DFT results

Compound & System & Theory & Remark & Domain wall energy [mJ/m²] & Average barrier to domain-wall displacement by one step with the wall constrained to stay planar [mJ/m²] \\
\hline
180° polarization domain wall on (10-10) in wurtzite-structure Al0.741Zn0.130Ti0.130N & the zigzag inversion boundary IDB*, one random arrangement of 216 sites & r2SCAN on r2SCAN+rVV10 geometries & not checked against measurements & 189 & 387 \\